Simulation summary

We ran GGA-PBEsol on neutral nickel on the arsenic site in hexagonal As2Ca6Ni in #189 (27-atom supercell, elemental reference states) and found that its defect formation enthalpy ΔH_f is 3.1 eV. When neutral scandium on the gallium site in hexagonal AlGaN3Sc in #186 (36-atom supercell, elemental reference states) is calculated with rVV10 (remark: doubtful: it includes the strain energy of another functional's geometry), the defect formation enthalpy ΔH_f is -2.3 eV. When a neutral vacant carbon site (site 3 of 4) in tetragonal C6Hf5Ti in #123 (48-atom supercell, elemental reference states) is calculated with r2SCAN-L (remark: doubtful: it includes the strain energy of another functional's geometry), the defect formation enthalpy ΔH_f is 1.1 eV. We ran vdW-DF-cx on a neutral Pd interstitial in Pd3AuSn2Sb6 in R-3 (24-atom cell, from the pure elements) (remark: doubtful: it includes the strain energy of another functional's geometry) and found that its defect formation enthalpy ΔH_f is 0.5 eV. When neutral indium on the phosphorus site (next to 4 Al) in orthorhombic Al5InP6 in #21 (24-atom supercell, elemental reference states) is calculated with GGA-PBEsol, the defect formation enthalpy ΔH_f is 3.8 eV. When a neutral Hf vacancy in MgHf4N5 in I4/m (30-atom cell, from the pure elements) is calculated with SG4 (remark: doubtful: it includes the strain energy of another functional's geometry), the defect formation enthalpy ΔH_f is 3.6 eV. When a neutral vacant scandium site (13-fold site) in monoclinic AgGa2Sc8 in #12 (33-atom supercell, elemental reference states) is calculated with PET-MAD-S 1.6 (machine-learned potential) (remark: doubtful: a label or description may not fit the structure that was computed), the defect formation enthalpy ΔH_f is 0.8 eV. When a neutral O vacancy (site 2 of 4) in BaLaNiBiO6 in Cm (30-atom cell, from the pure elements) is calculated with GGA-PBEsol, the defect formation enthalpy ΔH_f is 1.3 eV. When a neutral H interstitial in ZrTiMoIr in F-43m (32-atom cell, from the pure elements) is calculated with r²SCAN, the defect formation enthalpy ΔH_f is -0.1 eV. We ran r2SCAN+rVV10 on a neutral vacant antimony site in hexagonal C2SbSc3 in #194 (36-atom supercell, elemental reference states) and found that its defect formation enthalpy ΔH_f is 1.3 eV. We ran HSE on a neutral Ge vacancy (site 2 of 3) in Y2Cu3GaGe4 in P-4m2 (30-atom cell, from the pure elements) (remark: doubtful: it includes the strain energy of another functional's geometry) and found that its defect formation enthalpy ΔH_f is 0.7 eV. When a neutral vacant arsenic site in triclinic AsAuSi in #1 (36-atom supercell, elemental reference states) is calculated with r²SCAN, the defect formation enthalpy ΔH_f is 2.9 eV. When a neutral vacant cobalt site (next to 10 Co and 2 Cu) in tetragonal Co8Cu in #139 (27-atom simulation cell, Cu-rich chemical potentials) is calculated with GGA-PBEsol, the defect formation enthalpy ΔH_f is 2.0 eV. We ran WC on a neutral vacant platinum site (4-fold site) in tetragonal MnPt3Si4Y2 in #115 (30-atom supercell, elemental reference states) (remark: doubtful: it includes the strain energy of another functional's geometry) and found that its defect formation enthalpy ΔH_f is 3.3 eV. When neutral tin on the silicon site (site 5 of 7) in monoclinic Ge4Si7Sn3 in #8 (42-atom supercell, elemental reference states) is calculated with GGA-PBEsol, the defect formation enthalpy ΔH_f is 0.3 eV. When a neutral Al vacancy (12-fold site) in Hf3CrAl2C2 in P3m1 (32-atom cell, from the pure elements) is calculated with GGA-PBEsol, the defect formation enthalpy ΔH_f is 3.0 eV. When a neutral vacant strontium site in hexagonal ordered Ba0.5Sr0.5Au2 in #191 (24-atom supercell, elemental reference states) is calculated with r2SCAN+D4, the defect formation enthalpy ΔH_f is 3.5 eV. When neutral mercury on the selenium site (next to 1 Mg and 3 Zn) in trigonal HgMgSe3Zn in #156 (24-atom supercell, elemental reference states) is calculated with LDA, the defect formation enthalpy ΔH_f is 2.9 eV. We ran r²SCAN on a neutral vacant iridium site (14-fold site) in cubic Al8Ir4V3 in #221 (30-atom supercell, elemental reference states) (remark: doubtful: the run may have ended in a false, metastable or unconverged electronic or spin state) and found that its defect formation enthalpy ΔH_f is 5.1 eV. When neutral zirconium on the hafnium site (site 2 of 3) in trigonal ordered Hf1.5Zr0.5CSn in #156 (32-atom supercell, elemental reference states) is calculated with GGA-PBEsol, the defect formation enthalpy ΔH_f is -0.1 eV. When a neutral native gold interstitial in trigonal AuCu2Sn3 in #164 (36-atom supercell, elemental reference states) is calculated with GGA-PBEsol, the defect formation enthalpy ΔH_f is 0.4 eV. We ran r²SCAN on neutral vanadium on the lanthanum site in rhombohedral La2O6VZn in #148 (30-atom supercell, elemental reference states) and found that its defect formation enthalpy ΔH_f is 4.8 eV. When a neutral vacant cadmium site in trigonal CdLaPd in #157 (27-atom supercell, elemental reference states) is calculated with GGA-PBEsol, the defect formation enthalpy ΔH_f is 1.6 eV. When a neutral native silicon interstitial in orthorhombic ordered Ge0.4Si0.6 in #74 (50-atom simulation cell, Ge-rich chemical potentials) is calculated with r2SCAN+rVV10 (remark: doubtful), the defect formation enthalpy ΔH_f is 4.3 eV.